Calculated properties

We ran HSE12 on a two-dimensional structure of I3Ru and found that its calculated gap between filled and empty levels is 1.543 eV and its largest spin moment on one atom is 0.887 μB.
We ran DFT (LDA) on a neutral sulfur vacancy (V(S)) (site 7 of 10) in S10Sn2Ti2Zr [P3m1, trigonal] (45 atoms per supercell, pure elements as reference) (remark: doubtful: it includes the strain energy of another functional's geometry) and found that its defect formation energy is 1.69 eV.
We ran DFT-r2SCAN on indium on the gold site (In(Au)) in Au2Nb [P6/mmm, hexagonal] (sublattice concentration 1/18) and found that its lattice constant a is 4.670 Å, its lattice constant c is 2.759 Å, its mean distance from the doped site to its 11 nearest neighbours is 2.920 Å and its change in volume per atom is 0.926 %.
When AlBa2 [P-62m, hexagonal] is calculated with DFT (LDA), the density of states within about 0.4 eV of the Fermi level is 1.220 states/eV per atom.